Simulation summary

Q: What does r²SCAN give for tetragonal LaVO4 (I41/amd, tetragonal)?
A: The lattice thermal conductivity along a at 300 K by the Boltzmann equation in r2SCAN is 7.09 W/(m K), the lattice thermal conductivity along b at 300 K by the Boltzmann equation in r2SCAN is 7.09 W/(m K), the lattice thermal conductivity along c at 300 K by the Boltzmann equation in r2SCAN is 9.97 W/(m K), the free path beyond which half of the heat is carried at 300 K by the Boltzmann equation in r2SCAN is 38.2 nm, the mean lattice thermal conductivity with one isotope of each element at 300 K by the Boltzmann equation in r2SCAN is 8.06 W/(m K) and the share of the heat-carrying phonons' scattering that is by four-phonon collisions at 300 K by the Boltzmann equation in r2SCAN is 7.9 %.